Task: estimate the DFT-r2SCAN result for the (110) ordered RbMg0.5Cd0.5F3 surface [Fm-3m] (slab thickness = 6.0 Å).
Answer: CBM depth below vacuum 3.59 eV

Task: estimate the r2SCAN+D3(BJ) result for a neutral In-site vacancy (site 2 of 4) in AsGa3In4P6 [Imm2] (28 atoms per supercell, pure elements as reference).
Answer: formation energy E_f 4.67 eV

Q: What does r2SCAN+D3(BJ)+SOC give for Hf2S5TaTe [Cm]?
A: The N(E) within ~0.2 eV of EF is 0.325 states/eV per atom.

Task: estimate the DFT-r2SCAN result for MgRh2SiSnY [C2/m].
Answer: volume per atom 18.3 A^3/atom

Q: What does DFT-r2SCAN give for Au substituting for Ni (site 1 of 2) in Co7Ni2Pd [P3m1] (doped with 25% gold)?
A: The a-axis lattice constant is 2.555 Å, the lattice parameter c is 20.57 Å, the ⟨d⟩ from the doped site to its 12 NNs is 2.678 Å and the relative variation of the volume per atom is 3.974 %.

Task: estimate the BLYP result for the (10-10) surface of Be3N2 [P63/mmc] (9.8 Å film).
Answer: ionization potential 4.78 eV

Q: What does DFT-HSE06 give for the (001) surface of TiNiP [Pnma] (3.4 Å film)?
A: The work function is 3.46 eV.

Task: estimate the DFT-HSE06 result for the (10-10) Pd5Zn surface [P-62m] (slab thickness = 16.3 Å).
Answer: work function 4.68 eV

Task: estimate the N12 result for AlGaPZr6 [P-6].
Answer: volume per atom 19.6 A^3/atom

Task: estimate the PET-MAD-S 1.6 (machine-learned potential) result for PtIn5 [I4/mcm].
Answer: volume per atom 23.1 A^3/atom

Q: What does DFT-r2SCAN give for neutral antisite Au on the Pt sublattice (site 2 of 2) in AuPt4Zn10 [C2/m] (45-atom supercell)?
A: The N(E) within ~0.4 eV of EF is 0.313 states/eV per atom.

Q: What does r2SCAN+D3(BJ) give for a 2D form of Ge2PtSe2Te2 [C2/m] (layer count 3)?
A: The cleavage energy is 0.38 J/m².